First-principles data

Q: What does r2SCAN+rVV10//rev-vdW-DF2 give for the reaction 12 NiSi2(s) + Ni(Me-amd)2(g) → Si3N4(s) + 13 NiSi(s) + 8 SiC(s) + 9 H2(g) (Me-amd: N,N'-dimethylacetamidinate) (remark: this method missed its lab check, putting depositions too far uphill)?
A: The electronic reaction energy is -12.58 eV, the reaction free energy with each gas at 1 bar (200 °C) is -17.67 eV, the reaction free energy with each gas at 1 bar (300 °C) is -18.32 eV and the reaction free energy with each gas at 1 bar (400 °C) is -18.99 eV.

Q: What does rev-vdW-DF2 give for the reaction TaCl5(g) + 2 SiCl4(g) + 13/2 H2(g) → TaSi2(s) + 13 HCl(g) (remark: this method missed its lab check, putting depositions too far uphill)?
A: The electronic reaction energy is 8.48 eV, the reaction free energy with each gas at 1 bar (200 °C) is 5.86 eV, the reaction free energy with each gas at 1 bar (300 °C) is 5.31 eV and the reaction free energy with each gas at 1 bar (400 °C) is 4.76 eV.